{"formula": "ordered Sc0.2In0.4Ga0.4N", "sg": "Imm2", "xc": "DFT-r2SCAN", "lowest optical-branch frequency at the BZ center (negative for an imaginary mode) [cm⁻¹]": 81.40, "average lattice thermal conductivity at 300 K [W/(m K)]": 48.02, "average lattice thermal conductivity of the isotopically pure crystal at 300 K [W/(m K)]": 49.52}
{"formula": "ordered Cs0.5K1.5AuSb", "sg": "Pm", "xc": "DFT-PBEsol", "lowest optical-branch frequency at the BZ center (negative for an imaginary mode) [cm⁻¹]": 31.35}